{"compound": "K5AgO2Cl2", "space_group": "Cmmm", "method": "r2SCAN+rVV10", "field gradient Vzz (Ag) [×10²¹ V/m²]": -27.7, "field gradient's asymmetry (Ag)": 0.11, "field gradient Vzz (O) [×10²¹ V/m²]": 8.34, "field gradient's asymmetry (O)": 0.08, "quadrupole coupling size (O) [MHz]": 5.16, "highest NQR line (O) [MHz]": 1.55}
{"compound": "Li2ThSnCl8", "space_group": "P-1", "method": "r2SCAN+rVV10", "field gradient Vzz (Li) [×10²¹ V/m²]": 0.088, "field gradient's asymmetry (Li)": 0.33, "quadrupole coupling size (Li) [MHz]": 0.085, "highest NQR line (Li) [MHz]": 0.043, "field gradient Vzz (Th) [×10²¹ V/m²]": 25.5, "field gradient's asymmetry (Th)": 0.16}
{"compound": "CuPuF6", "space_group": "P-1", "method": "r2SCAN+U", "field gradient Vzz (Cu) [×10²¹ V/m²]": -23.7, "field gradient's asymmetry (Cu)": 0.04, "quadrupole coupling size (Cu) [MHz]": 126, "highest NQR line (Cu) [MHz]": 63.2}
{"compound": "CaPd3As", "space_group": "Imma", "method": "DFT-r2SCAN", "field gradient Vzz (Ca) [×10²¹ V/m²]": 1.39, "field gradient's asymmetry (Ca)": 0.95, "quadrupole coupling size (Ca) [MHz]": 1.37, "highest NQR line (Ca) [MHz]": 0.265, "field gradient Vzz (As) [×10²¹ V/m²]": 4.51, "field gradient's asymmetry (As)": 0.18}